DFT results

K5HCl4 (R-3m)
functional: HLE17
theoretical minimum vertical band gap: 5.389 eV

VPtSe4 (C2/m), on the lattice of MnPtSe4
functional: r2SCAN+rVV10
density of electronic states g(E) within roughly 0.2 eV on either side of the Fermi level: 0.436 states/eV per atom
spin polarisation near the Fermi level: 59.57 %
maximum site-projected spin moment: 1.559 μB

Pd5Ni7 (Cmmm), on the lattice of Co5Ni7
functional: DFT-PBEsol
polycrystalline P-wave velocity: 7.141 km/s
polycrystalline shear wave velocity: 3.273 km/s
Debye characteristic temperature from elastic data: 503.4 K

TaMnCu6 (P4/mmm)
functional: PET-OMat-S (machine-learned potential)
remark: doubtful: the cell is unstable against strain in DFT
elastic tensor component C11: 132.4 GPa
elastic tensor component C12: 142.7 GPa
elastic tensor component C13: 109.6 GPa
elastic tensor component C33: 186.4 GPa
elastic tensor component C44: 79.07 GPa